First-principles data

According to r2SCAN+rVV10, the reaction O-H* + SiI4 → O-SiI3* + HI (first ligand exchange) on amorphous SiO2 with a surface OH density of 4.1 nm⁻² (A_cell = 1.45 nm²) (remark: one patch of a glass that a learned potential made) has a TS bond length of the new H-I bond of 2.89 Å, a TS bond length of the new Si-O bond of 1.93 Å, a TS bond length of the new H-O bond of 1.43 Å, an interatomic O-H distance at the TS for the shorter of two bonds that break of 0.98 Å, a transition-state O-H bond length, longer of the two bonds broken of 1.05 Å and a saddle-point distance R(Si···I) of the bond broken in the reaction of 2.69 Å.